Computed values

According to DFT (r2SCAN), Mg$_{2}$VPN$_{4}$ in Fmm2, orthorhombic has a magnetic moment of 0.00 μB per atom.
Experimentally, unstrained NiMnSb (cubic, F-43m) has a saturation moment per atom of 1.31 μB (low temperature). At the DFT (r2SCAN) level, half-Heusler NiMnSb in F-43m (+2.25% biaxial strain in the (001) plane) shows a magnetic moment of 1.35 μB per atom.
At the HSE06+D3(BJ) level, O in P4$_{1}$2$_{1}$2, tetragonal (at 2 GPa) shows a magnetic moment of 1.00 μB per atom.
According to DFT (LDA), TiVPb$_{2}$S$_{8}$ in P$\bar{3}$m1, trigonal (on the lattice of TiVSn2S8) has a magnetic moment of 0.08 μB per atom.
According to HSE06+D3(BJ), WV$_{2}$S$_{2}$Se$_{4}$ in P3m1, trigonal (+1.5% shear strain between [11-20] and [1-100]) has a magnetic moment of 0.22 μB per atom.
According to DFT (r2SCAN), Fe$_{2}$MnPt in Fm$\bar{3}$m, cubic has a magnetic moment of 2.53 μB per atom.
At the HISS level, MnAl in Pm$\bar{3}$m, cubic (spins up-up-down-down) shows a magnetic moment of 0.00 μB per atom.
At the hybrid DFT (HSE06) level, Fe$_{7}$Co$_{2}$Al$_{3}$ in Immm, orthorhombic (Immm order with 33% unlike pairs) shows a magnetic moment of 1.79 μB per atom.